orthorhombic tungsten titanium oxide WTiO4 [Cmmm, orthorhombic], (001)-plane biaxial strain: +1.5%; DFT-PBEsol; length of lattice vector a 6.727 Å; b-axis length 6.961 Å; c 2.802 Å; ρ 7.486 g/cm3; nearest-neighbor distance averaged over all atoms 1.990 Å; minimum distance from Ti to its nearest neighbors 1.973 Å